DFT results

[r2SCAN + Boltzmann transport with a constant mean free path] orthorhombic WY3B7 [Cmcm, orthorhombic], at the r2SCAN equilibrium geometry, lattice constants ordered a < c < b (remark: not checked against measurements): transverse orbital magnetoresistance Δρ/ρ at Bλ = 100 T nm (averaged over three axes) = 7.1 %, transverse orbital magnetoresistance Δρ/ρ at Bλ = 1000 T nm (averaged over three axes) = 190 %, longitudinal orbital MR (three-axis average, field × mean free path = 100 T nm) = 3.5 %, longitudinal orbital MR (three-axis average, field × mean free path = 1000 T nm) = 40 %
[optB88-vdW//r2SCAN+rVV10] amorphous SiO2 film surface with an areal OH density of 4.1/nm², reaction O-H* + Hf(OtBu)4 → O-Hf(OtBu)3* + tBuOH (Hf(OtBu)4 = tetrakis(tert-butoxo)hafnium) at a full inhibitor layer of butylphosphonic acid (bound by BuPO3H2 + OH* → PC4H10O3* + H2O; 3.4 per nm²), less one molecule per cell,, 1.45 nm² surface unit cell (remark: not checked against measurements; one patch of a glass that a learned potential made; the separated products may be too high; the slab has a lower form): reaction energy between isolated reactants and isolated products = -0.07 eV
[r2SCAN+rVV10] amorphous HfO2 with 6.7 OH per nm², reaction O-[C4H12NSi]* + HfCp2Cl2 → O-Hf(C5H5)2Cl* + [C4H12NSi]Cl (HfCp2Cl2 = dichlorobis(cyclopentadienyl)hafnium) at a full inhibitor layer of bis(dimethylamino)dimethylsilane (bound by SiMe2(NMe2)2 + H* → SiC4H12N* + C2H7N; 1.7 per nm²), less one molecule per cell,, 1.19 nm² cell (remark: an unconfirmed saddle; one patch of a glass that a learned potential made): Bader charge of the reacting O atom at the transition state = -1.37 e, Bader charge of the reacting Si atom at the transition state = 2.98 e, Bader charge of the reacting Hf atom at the transition state = 2.33 e, Bader charge of the reacting Cl atom at the transition state = -0.79 e
[ωB97M-V/SMD//B3LYP-D4] first transition state in the aqueous cleavage of the Ge-Ge bond of Ge(SiH3)2(OH)-GeH3 (a cluster model of SiGe) by OH⁻, 3 further explicit waters, etchant at 1 mol/L, associative path; at this point: Ge-O forms and H transfer: Wiberg bond order (WBO) of the germanium–germanium bond to the leaving group = 0.97, partial charge on the central Ge from IAO population analysis = 0.37 e, leaving Ge atom charge (IAO) = 0.28 e, WBI(Ge–O, forming) = 0.10
[DFT-HSE06] 4H-silicon carbide [P6_3mc, hexagonal], nitrogen–arsenic complex (N_C–As_Si), 4H polytype, charge +1, spin 1/2, on the hexagonal site of C and the quasi-cubic site of Si, about Cs symmetry, nucleus: As with 3 C at 1.92 Å, part of the defect and with the most spin (remark: the isotropic part lacks core polarization; in a test radical the isotropic part was over 25% off the all-electron value): arsenic-75 hyperfine tensor eigenvalue with the smallest absolute value = 1756 MHz, ⁷⁵As principal hyperfine coupling constant of intermediate magnitude = 1758 MHz, principal HFCC A(⁷⁵As), greatest in magnitude = 2224 MHz
[HSE06-D3(BJ)//r2SCAN+rVV10 with a CCSD(T) cluster correction] Si(100)-(2×1):Cl with one Cl on each dimer atom, etch step (*Si)GeCl3 + Cl(g) → *Si• + GeCl4(g) (Cl• breaking the last Ge-Si back bond, from the Ge side; once the site has reacted with 2 Cl2; Ge in place of the reacting Si atom), surface unit cell of 1.18 nm² (remark: not checked against measurements; includes the strain of a crowded layer; without the halogen atom's spin-orbit coupling): adsorption energy before reaction (negative if bound) = -0.13 eV
[PBE0-D3(BJ)//ωB97X-D3(BJ)] the gas-phase dissociative electron attachment e⁻ + SeO2F → SeOF + O⁻ (remark: not checked against measurements): thermochemical threshold Eth(0 K) = 1.10 eV
[DFT-HSE06] baddeleyite (zirconia), titanium on the zirconium site (Ti_Zr), charge -2, spin 1, about C1 symmetry, nucleus: O with 3 Zr at 2.11 to 2.20 Å and 1 Ti at 2.26 Å, 2.26 Å from the atom with the most spin: integrated p spin density inside the atomic PAW sphere = 0.003 electrons
[PBE0-D3(BJ)//ωB97X-D3(BJ)] gas-phase dissociation CoMe → Co + CH3 (remark: not checked against measurements; the double hybrid and the other functionals disagree): ΔE_diss(0 K) = 2.35 eV
[PBE0-D3(BJ)//ωB97X-D3(BJ)] gas-phase negative ion formation via e⁻ + NF2Cl → NF2⁻ + Cl (remark: not checked against measurements): thermochemical threshold Eth(0 K) = 0.59 eV
[HSE06 on r2SCAN+rVV10 geometries] a free-standing (01-11) film of 2 cation layers cut from hexagonal (P-3m1) La2O3, indexed on a 3.9 × 3.9 × 6.1 Å cell, bare (remark: this method missed its lab check; the k-mesh can miss a band edge): IP (bulk VBM, average of both sides) = 5.84 eV
[rev-vdW-DF2//r2SCAN+rVV10] clean TiN (100) facet, reaction ZnEt2 → C4H9Zn* + H* (by C-H scission, with the H going to the surface's N; ZnEt2 = diethylzinc), 1.16 nm² surface unit cell (remark: not checked against measurements; the product is barely a minimum): E(adsorbed products) − E(separated reactants) = 0.43 eV
[transition-state theory on r2SCAN-D4//PBE0-D3(BJ)] gas-phase reaction AsH2(nPr) → AsH + C3H8 (remark: not checked against measurements; the products need a change of spin): log10 of the high-pressure-limit unimolecular rate constant k∞ in s⁻¹ at 200 °C = -8.7, log10 of the high-pressure-limit unimolecular rate constant k∞ in s⁻¹ at 300 °C = -4.8, log10 of the high-pressure-limit unimolecular rate constant k∞ in s⁻¹ at 400 °C = -2.1
[scalar-relativistic MP2] an isolated pair of neutral V and Kr atoms, lowest electronic state found, relative to the separate atoms (remark: not checked against measurements): V(r = 2.8 Å) = 0.060 eV, V(r = 3 Å) = 0.023 eV
[scalar-relativistic r2SCAN] an isolated pair of neutral Ni and W atoms, lowest electronic state found, spin-unrestricted: net number of unpaired spins at a separation of 0.35 Å = 2, net number of unpaired spins at a separation of 0.4 Å = 2, net number of unpaired spins at a separation of 0.45 Å = 2, net number of unpaired spins at a separation of 0.5 Å = 2, net number of unpaired spins at a separation of 0.6 Å = 4, net number of unpaired spins at a separation of 0.7 Å = 4
[RPBE//rev-vdW-DF2] an adlayer of acac on Co/Si-terminated CoSi(100), 1.17 nm² cell, acac: acetylacetonate (remark: not checked against measurements): average formation energy ΔE_form per adsorbed species at 0.9 adsorbates/nm², with gaseous CH4, H2O and H2 as references = 5.94 eV, average formation energy ΔE_form per adsorbed species at 1.7 adsorbates/nm², with gaseous CH4, H2O and H2 as references = 5.95 eV, average formation energy ΔE_form per adsorbed species at 2.6 adsorbates/nm², with gaseous CH4, H2O and H2 as references = 6.30 eV, average formation energy ΔE_form per adsorbed species at 3.4 adsorbates/nm², with gaseous CH4, H2O and H2 as references = 6.73 eV, average formation energy ΔE_form per adsorbed species at 4.3 adsorbates/nm², with gaseous CH4, H2O and H2 as references = 6.97 eV, average formation energy ΔE_form per adsorbed species at 5.1 adsorbates/nm², with gaseous CH4, H2O and H2 as references = 7.38 eV
[RPBE//r2SCAN+rVV10] Si(001)-(2×1):H surface, apart from the reacting sites, reaction GeCl4(g) → GeCl3* + Cl* (dissociative adsorption) at neighbouring atoms of two dimers in one row (bare Ge and bare Ge), surface cell area 2.36 nm² (remark: not checked against measurements): adsorption energy before reaction (negative if bound) = 0.22 eV, reaction energy relative to the separated reactants = -1.70 eV
[LAK + Boltzmann transport with a constant mean free path] orthorhombic RhScSi2 [Pnma, orthorhombic], structure optimized with r2SCAN, axes chosen so that c > a > b (remark: the same calculation in r2SCAN missed its lab check; may not be converged; so anisotropic that a polycrystal's value can lie far from the mean): apparent charge-carrier density from the modulus of the mean Hall constant at 295 K = 4.70 ×10²² cm⁻³, 295 K Hall mobility per nm of MFP = 0.344 cm2/V·s
[r2SCAN on r2SCAN+rVV10 geometries] amorphous SiOₓ with x = 1.5 (modelled as Si44O66), reaction Si-Si + NH3 → Si-NH2 + H-Si of one molecule with one Si-Si bond, lowest found in a search over such bonds (remark: barely checked against measurements; the glass is a bond-switching model; probably about 0.2 eV too low, to judge by coupled cluster on molecules): transition-state energy relative to the gas-phase molecule and pristine glass = 1.19 eV
[transition-state theory on RPBE with r2SCAN+rVV10's prefactor] isolated ruthenium adatom on the (110) surface of tantalum subjected to 1.5% tensile biaxial strain (remark: not checked against measurements): rate constant k_hop(25 °C) per path, easiest direction = 7.8 s⁻¹, rate constant k_hop(100 °C) per path, easiest direction = 1500 s⁻¹, rate constant k_hop(250 °C) per path, easiest direction = 570000 s⁻¹, rate constant k_hop(400 °C) per path, easiest direction = 1.6e+07 s⁻¹
[DFT-PBEsol] TiO2/SnO2 superlattice (rutile phase, (110) stacking), cation planes per layer: 1 and 1 alternating, stress: 0, space group: Pm, axes: ideal rutile cell, a ≤ b (remark: not checked against measurements; the cell is polar, so this may be a frozen ferroelectric's response; undoped rutile TiO2 comes out much too soft): ionic polarization P_ion (nominal charges) = 18.7 μC/cm2
[r2SCAN+rVV10] tetragonal P42/nmc phase of HfO2 with Y on 6.25% of the cation sublattice, 1.56% of O sites vacant for charge compensation and a further 1.56% vacant without compensation, no applied stress, one SQS realization with cell contents Hf30Y2O62 (remark: the tetragonal cell is distorted, and is tetragonal only on average; the atoms moved further after the cell was relaxed, which leaves some stress): mean Bader net atomic charge on yttrium = 2.26 e, mean Bader net atomic charge on hafnium = 2.69 e, mean Bader net atomic charge on oxygen = -1.37 e
[r2SCAN+rVV10] Ge(100)-(2×1):H with one H per dimer atom, reaction SiH4 → SiH3* + H*, 1.28 nm² surface unit cell (remark: this method missed its lab check on barriers): energy barrier with respect to the adsorbed state = 1.96 eV, energy of the transition state with respect to the separated reactants = 1.75 eV
[PBE0-D3(BJ)//ωB97X-D3(BJ)] gaseous InCl2(NC4H8), name: dichloro(pyrrolidino)indium (remark: not checked against measurements): vertical ionisation energy (VIE) = 8.33 eV, vertical first electron affinity = 0.53 eV, EA_adiab = 1.85 eV, negative-ion vertical detachment energy = 2.62 eV
[r2SCAN + dilute-defect thermodynamics] PtAl [P213], interstitial Al, in an open site, not as a dumbbell, lowest such form found (remark: not checked against measurements): E_f^eff (300 °C, stoichiometric) = 5.23 eV, apparent defect formation energy at 300 °C, 0.2 at.% excess Al = 4.01 eV, apparent defect formation energy at 300 °C, 0.2 at.% excess Pt = 6.00 eV
[PBEsol + non-self-consistent spin-orbit coupling on rescaled r2SCAN geometries] RuSi [Pm-3m] (remark: not checked against measurements): area-normalized bulk ballistic conductance G_bal/A along [010] at room temperature = 0.439 ×10¹⁵ S/m²
[rev-vdW-DF2] Br_Si in the topmost plane of tetragonal WSi2(112) (Si termination), structural relaxation displaces bromine from the site (remark: this method missed its lab check on pure metals): substitutional formation energy E_f (μ_Br from gaseous HBr minus 1/2 H2, μ_Si from bulk solid Si) = -0.73 eV, solute segregation energy (zero at the corresponding site 4.4 Å deep, negative where this site is more stable) = -4.59 eV
[scalar-relativistic LDA] neutral Ne atom interacting with a neutral I atom in vacuum, lowest state found, classical two-body scattering using the repulsive portion of V(R), COM collision energy (remark: not checked against measurements): momentum transfer cross-section σmt at a collision energy of 100 eV = 3.46 Å², momentum transfer cross-section σmt at a collision energy of 300 eV = 2.11 Å², momentum transfer cross-section σmt at a collision energy of 1000 eV = 1.04 Å², momentum transfer cross-section σmt at a collision energy of 3000 eV = 0.487 Å²
[r2SCAN+rVV10] clean Si(001)-(2×1) with one subsurface Sb atom just below the reaction site, reaction AsH3(g) → AsH2* + H* (dissociative adsorption) at the two atoms of one dimer (bare Si and bare Si), surface cell area 2.36 nm² (remark: not checked against measurements; its electronic state is in doubt): adsorption energy before reaction (negative if bound) = -1.01 eV
[RPBE ΔSCF on r2SCAN+rVV10 geometries] uncovered (0001) face of ruthenium, O atom (in ClMoO2; bonded to Mo, and to Ru of the surface; one of 2 alike) of the adsorbed product of the step MoO2Cl2 → MoO2Cl* + Cl*, adsorbed at an areal density of 0.99/nm² (remark: its lab check passed, but had no case like this; the product may have lower forms): O 1s binding energy (referenced to the Fermi level, calibrated to one measured line) = 530.01 eV
[DFT-r2SCAN] F segregant at the coincidence interface between Cu(111) and β-Si3N4(0001), area per solute 0.50 nm², supercell with 9:1 surface cells, rotation angle 0°, in-plane strains in Si3N4 of -0.3% and -0.3% (remark: this method missed its lab check; an idealized interface, with no sites tried inside the Si3N4; the conductor would break within itself first; the fracture surfaces are metastable; includes a transfer of charge that parted faces wouldn't have): Rice-Wang change in work of separation per solute atom, solute on the Si3N4 fracture surface (negative if embrittling) = -1.04 eV, ΔW_sep (solute on the Si3N4 fracture surface) = -0.33 J/m2
[DFT (LDA)] polar orthorhombic (Pca21) Hf0.5Zr0.5O2 with Sc on 6.25% of the cation sites and compensating vacancies on 1.56% of the O sites, (111) film at +2% biaxial strain, one quasi-random Hf15Zr15Sc2O63 cell, single domain, axis 1 the long one and 3 along the polarization as counted from fluorite (remark: not checked against measurements): effective thin-film piezoelectric coefficient d33,f (substrate-clamped, along the surface normal) = 0.88 pm/V